We ran r²SCAN on tetragonal Al5As4Bi [I-4] and found that its elastic stiffness constant C13 is 50.09 GPa, its elastic stiffness constant C33 is 106.0 GPa, its elastic stiffness constant C44 is 52.54 GPa, its ν_VRH is 0.253, its polycrystalline longitudinal sound velocity is 5.301 km/s and its polycrystalline shear wave velocity is 3.051 km/s.
We ran PBEsol on tetragonal MnRu5Ga4 [P4/mmm] and found that its elastic stiffness constant C13 is 179.4 GPa, its elastic stiffness constant C33 is 342.1 GPa, its elastic stiffness constant C44 is 133.7 GPa, its highest spin moment of any atom is 2.602 μ_B, its ν_VRH is 0.296 and its polycrystalline longitudinal sound velocity is 6.009 km/s.
We ran r²SCAN on InSc4N5 [I4/m] and found that its elastic stiffness constant C13 is 122.9 GPa, its elastic stiffness constant C33 is 374.1 GPa, its elastic stiffness constant C44 is 163.2 GPa, its ν_VRH is 0.214, its polycrystalline longitudinal sound velocity is 8.792 km/s and its polycrystalline shear wave velocity is 5.302 km/s.
When tetragonal FeV2InN [P4/mmm] is calculated with PBEsol, the elastic stiffness constant C13 is 132.2 GPa, the elastic stiffness constant C33 is 308.6 GPa, the elastic stiffness constant C44 is 113.4 GPa, the highest spin moment of any atom is 1.694 μ_B, the ν_VRH is 0.300 and the polycrystalline longitudinal sound velocity is 6.519 km/s.